Calculated properties

Q: What does r²SCAN give for Ta3WCo8BeGa3 (Pm-3m)?
A: The square root of the Fermi-surface average of v_F² is 4.87 10⁵ m/s, the a-axis plasma frequency is 3.03 eV, the plasma frequency along the b axis is 3.03 eV and the unscreened plasma frequency along c is 3.03 eV.

Q: What does r²SCAN give for Ta2Co3Si (P6_3/mmc)?
A: The square root of the Fermi-surface average of v_F² is 2.09 10⁵ m/s, the a-axis plasma frequency is 2.84 eV, the plasma frequency along the b axis is 2.84 eV and the unscreened plasma frequency along c is 3.07 eV.

Q: What does r²SCAN give for Ru5GaAl7 (I4mm)?
A: The square root of the Fermi-surface average of v_F² is 6.26 10⁵ m/s, the a-axis plasma frequency is 4.37 eV, the plasma frequency along the b axis is 4.37 eV and the unscreened plasma frequency along c is 2.02 eV.

Task: estimate the r²SCAN result for TmLu3Al8 (P3m1).
Answer: square root of the Fermi-surface average of v_F² 4.95 10⁵ m/s, a-axis plasma frequency 4.05 eV, plasma frequency along the b axis 4.05 eV and unscreened plasma frequency along c 4.49 eV